First-principles data

When gaseous AsF2 (name: arsenic difluoride) is calculated with binary-encounter-Bethe (BEB) theory on Hartree-Fock orbitals with an ωB97M-V threshold (remark: not checked against measurements), the electron-impact ionization rate coefficient (Maxwellian electrons, kT = 2 eV) is 1.2e-16 m³/s, the electron-impact ionization rate coefficient (Maxwellian electrons, kT = 3 eV) is 8.2e-16 m³/s, the electron-impact ionization rate coefficient (Maxwellian electrons, kT = 5 eV) is 5.1e-15 m³/s and the electron-impact ionization rate coefficient (Maxwellian electrons, kT = 10 eV) is 2.8e-14 m³/s.